Calculated properties

PET-OMat-S (machine-learned potential) gives ScGaGe (Cmcm, orthorhombic) (at the lattice parameters of ScSiGe) an isotropic shear modulus μ (Hill approximation) of 32.42 GPa, an isotropic Young's modulus in the Voigt–Reuss–Hill (VRH) scheme of 86.86 GPa, a Poisson's ratio (Voigt–Reuss–Hill average) of 0.340, an aggregate compressional wave velocity V<sub>P</sub> of 4.793 km s⁻¹, a polycrystalline transverse sound velocity of 2.362 km s⁻¹ and a Debye temperature from elastic wave velocities of 302.1 K.
ωB97X gives C6H6Ga2F2O4 (P-1) a calculated min. direct gap of 9.759 eV.
r2SCAN gives HfNbCoGe<sub>2</sub> (C2/m, monoclinic) (under biaxial strain of -1% in the (001) plane) a volume per atom of 15 Å³/atom.
PBEsol predicts that Rh<sub>4</sub>Co<sub>2</sub>In<sub>2</sub>BC (I4/mmm, tetragonal) has a lowest zone-centre optic mode frequency (negative when imaginary) of 43.39 cm^-1.
HSE06 gives AgYIn2I6 (R3) a D<sub>calc</sub> of 4.535 g/cm^3, a mean nearest-neighbour distance of 2.956 Å, a lattice parameter a of 8.427 Å, a c-axis length of 21.22 Å and an average distance from the Ag site to its 6 nearest neighbors of 3.425 Å.
SevenNet-0 (machine-learned potential) predicts that YAg<sub>3</sub>Sb<sub>2</sub> (P-3m1, trigonal) has a lowest zone-centre optic mode frequency (negative when imaginary) of 50.20 cm^-1.
r2SCAN predicts that Ca<sub>4</sub>Ga<sub>3</sub>Ge (Pmm2, orthorhombic) has a mean density of states in a window of roughly ±0.2 eV centred on E<sub>F</sub> of 0.554 states/eV per atom.
r2SCAN predicts that Fe<sub>3</sub>Ir<sub>2</sub>Ni<sub>5</sub> (P3m1, trigonal) (+3% strain applied along the [0001] axis) has a mean density of states in a window of roughly ±0.2 eV centred on E<sub>F</sub> of 1.050 states/eV per atom, a spin polarization near E<sub>F</sub> of -50.25 % and a largest local spin magnetic moment μ<sub>spin</sub> of 2.880 μ_B.
optB88-vdW gives La<sub>2</sub>Pt<sub>2</sub>Pd<sub>2</sub>P<sub>3</sub> (I-4m2, tetragonal) (remark: doubtful: it includes the strain energy of another functional's geometry) a ΔH<sub>f</sub> of -1.2 eV atom⁻¹.
MACE-MPA-0 (machine-learned potential) gives Co<sub>2</sub>NiGeSi<sub>2</sub> (P4/mmm, tetragonal) an elastic stiffness c11 of 180.5 GPa, an elastic stiffness c12 of 115.4 GPa, an elastic stiffness c13 of 79.21 GPa, an elastic stiffness c33 of 141.1 GPa and an elastic stiffness c44 of -147.8 GPa.
r2SCAN+rVV10 predicts that ordered ZrS<sub>0.5</sub>Te<sub>1.5</sub> (Pm, monoclinic) (at the lattice parameters of Ti<sub>2</sub>STe<sub>3</sub>) has a mean nearest-neighbour distance of 2.690 Å and an avg. 1NN shell distance (Zr site) of 2.525 Å.
OFR2 gives CoNiP (P4/nmm) a volume per atom of 11 Å³/atom.